{"compound": "monoclinic ZrTi2Ni4As4", "space_group": "Pm", "method": "r²SCAN", "C44 [GPa]": 74.3, "C55 [GPa]": 61.5, "C66 [GPa]": 80.7, "C15 [GPa]": -0.7, "C25 [GPa]": 6.4, "C35 [GPa]": 10.7}
{"compound": "orthorhombic Zr2RhIr", "space_group": "Cmcm", "method": "r²SCAN", "average partial charge on zirconium by Bader partitioning [e]": 1.70, "average partial charge on rhodium by Bader partitioning [e]": -1.34, "average partial charge on iridium by Bader partitioning [e]": -2.06}
{"compound": "Ru3Ir", "space_group": "Pmmn", "method": "r²SCAN", "ε″ (interband, 3 eV)": 31, "ε″ (interband, 5 eV)": 8.8}
{"compound": "triclinic C12H14Cl2N2O8", "space_group": "P-1", "method": "r2SCAN+rVV10", "mean Bader atomic volume of carbon [Å^3]": 9.9, "mean Bader atomic volume of hydrogen [Å^3]": 5.4, "mean Bader atomic volume of oxygen [Å^3]": 16.8, "mean Bader atomic volume of nitrogen [Å^3]": 10.6, "mean Bader atomic volume of chlorine [Å^3]": 5.5}